Computed values

Formula & Symmetry & System & Functional & Remark & Result \\
\hline
AgCu$_7$ & Fm-3m, No. 225 & - & GFN1-xTB (tight binding) & - & cell volume per atom 14.6 Å3/atom \\
Al$_3$Co$_3$Cu & R3m, No. 160 & uniaxial [0001] strain of +3%, laterally clamped & GAM & - & near-Fermi-level density of states (DOS, window half-width ≈ 0.2 eV) 0.706 states/eV per atom; spin polarization ratio near the Fermi energy -55.62 %; maximum atom-resolved spin moment 1.912 μ_B \\
ordered Ba$_{0.25}$Ca$_{0.75}$S & Cmmm, No. 65 & - & DD-RSH-CAM & - & theoretical lowest direct bandgap 3.834 eV \\
Ga$_3$SiV$_2$ & Fdd2, No. 43 & - & GGA-PBEsol & - & formation energy per atom -0.13 eV atom⁻¹ \\
Ru4Cu3Ag2 & Imm2 & - & r2SCAN meta-GGA & - & near-Fermi-level density of states (DOS, window half-width ≈ 0.2 eV) 0.879 states/eV per atom \\
C$_2$Ge$_2$TiW$_3$ & P3m1, No. 156 & - & GGA-PBEsol & - & near-Fermi-level density of states (DOS, window half-width ≈ 0.2 eV) 0.381 states/eV per atom; VRH shear modulus G 98.00 GPa; Young's modulus (Voigt–Reuss–Hill average) 256.9 GPa; elastic constant C$_{11}$ 323.3 GPa; elastic constant C$_{12}$ 158.6 GPa; elastic constant C$_{13}$ 189.6 GPa \\
CoMoAs2 & P63/mmc & - & GGA-PBEsol & - & formation energy per atom -0.34 eV atom⁻¹ \\
L10 RhV & - & under 9 GPa & r2SCAN meta-GGA & - & near-Fermi-level density of states (DOS, window half-width ≈ 0.2 eV) 0.996 states/eV per atom; average Fermi velocity 4.725 10⁵ m/s \\
CuGa$_2$Mn & P4/mmm, No. 123 & - & GGA-PBEsol & - & compression modulus 135 GPa \\
Y$_3$Ga$_5$O$_{12}$ garnet & - & - & GGA-PBEsol & without LO-TO splitting & highest optical phonon frequency at Γ 727 cm-1 \\
MoNb$_2$Te$_6$ & C2/m, No. 12 & - & r2SCAN+rVV10 & - & cell volume per atom 27.0 Å3/atom \\
GaRh$_2$SnY & P4/nmm, No. 129 & - & MACE-MPA-0 (machine-learned potential) & - & minimum optical phonon frequency ω$_{min}$ at the Γ point (imaginary modes negative) -60.35 cm-1 \\
BCo$_6$Sn$_2$ & P-62m, No. 189 & - & GGA-PBEsol & - & ρ$_{calc}$ 9.210 g/cm^3; ⟨d$_{NN}$⟩ 2.259 Å; unit-cell edge length a 6.611 Å; c-axis length 2.866 Å; mean Sn-site bond distance (CN = 11) 2.653 Å \\
CuAgSiSSe2 & P21 & - & r2SCAN meta-GGA & - & cell volume per atom 21.3 Å3/atom \\
In$_3$Pt$_4$Sn & I4/mmm, No. 139 & - & r2SCAN meta-GGA & - & formation energy per atom -0.39 eV atom⁻¹ \\
HfN$_3$Ti$_2$ & C2/m, No. 12 & biaxial ε$_∥$ = -0.5%, (010) plane & r2SCAN meta-GGA & - & unit-cell edge length a 9.666 Å; cell parameter along the b axis 4.357 Å; c-axis length 6.129 Å; ρ$_{calc}$ 8.566 g/cm^3; ⟨d$_{NN}$⟩ 2.109 Å; d$_{min}$(Ti–first shell) 2.063 Å \\
C1b MnNiSb & - & +2.25% (001) biaxial strain, out-of-plane dimension fixed & PET-OMat-S (machine-learned potential) & - & strain energy 11.34 meV atom⁻¹; ⟨σ$_∥$⟩ (tension positive) 4.657 GPa \\
S$_5$TaTe$_3$W$_3$ & P3m1, No. 156 & biaxial ε$_∥$ = -1.5%, (0001) plane & HSE06+D3(BJ) & - & theoretical E$_{gap}$ 0.00 eV \\
InPd$_2$Pt & P4/mmm, No. 123 & - & r2SCAN meta-GGA & - & elastic constant C$_{13}$ 161.1 GPa; elastic constant C$_{33}$ 219.7 GPa; elastic constant C$_{44}$ 80.40 GPa; Poisson's ratio (Hill) 0.366; longitudinal sound velocity v$_l$ (polycrystalline) 4.320 km s⁻¹; v$_t$ (polycrystal) 1.984 km s⁻¹ \\
MgNi$_2$O$_3$ & C2/m, No. 12 & - & r2SCAN meta-GGA & doubtful: two programs disagree under PBEsol & net magnetization 0.67 μ_B/atom \\
tetragonal tungsten trioxide & P4/ncc, No. 130 & uniaxial [100] strain of +3.6%, laterally clamped & GGA-PBEsol & - & strain energy 18.42 meV atom⁻¹; longitudinal stress in uniaxial tension (+) or compression (−) 12.07 GPa \\
Cu$_4$Pt$_3$Sn & C2/m, No. 12 & - & PET-OMat-S (machine-learned potential) & without LO-TO splitting & highest optical phonon frequency at Γ 211 cm-1 \\
CFe$_2$P$_2$Sr$_2$ & C2/m, No. 12 & - & PBEsol+DMFT & - & theoretical E$_{gap}$ 0.00 eV \\
ordered Cd$_{0.25}$Hg$_{0.75}$Te & I-42m, No. 121 & - & SCAN+rVV10 & - & cell volume per atom 33.9 Å3/atom \\
gallium arsenate (GaAsO$_4$) & P2$_1$/c, No. 14 & in the ScAsO$_4$ lattice & r2SCAN meta-GGA & - & ⟨d$_{NN}$⟩ 1.892 Å; mean Ga-site bond distance (CN = 6) 2.048 Å \\
Bi$_2$S$_7$Sr$_2$ & Imma, No. 74 & - & GGA-PBEsol & - & near-Fermi-level density of states (DOS, window half-width ≈ 0.4 eV) 0.241 states/eV per atom \\
ordered Sn$_{0.25}$Si$_{0.75}$O$_2$ & Immm, No. 71 & under uniaxial strain of -0.75% in the [100] direction & r2SCAN meta-GGA & - & directional harmonic mean hole mass ⟨1/m$_h$*⟩⁻¹ 1.359 m_e; strain energy 0.903 meV atom⁻¹; longitudinal stress in uniaxial tension (+) or compression (−) -4.155 GPa \\
MoN$_2$Ta$_3$ & P3m1, No. 156 & - & rMS-RPBEl & - & formation energy per atom -0.49 eV atom⁻¹ \\
GaNi$_2$S$_4$ & Fd-3m, No. 227 & - & GGA-PBEsol & - & minimum optical phonon frequency ω$_{min}$ at the Γ point (imaginary modes negative) 100.3 cm-1 \\
ordered RbMg$_{0.5}$Cd$_{0.5}$F$_3$ & Fm-3m, No. 225 & biaxial ε$_∥$ = +2%, (001) plane & PBEsol+D3 & - & effective mass of electrons 0.50 m_e \\
BeCdO$_4$Sn & P-42$_1$m, No. 113 & - & PBE0 & doubtful: it includes the strain energy of another functional's geometry & energy relative to the ordered I-4 structure 154.1 meV atom⁻¹ \\
AsGePSnZn & P1, No. 1 & biaxial ε$_∥$ = -2%, (001) plane & HSE03+SOC & doubtful: the gap is so narrow that the bands may be crossed or inverted & theoretical lowest direct bandgap 0.530 eV \\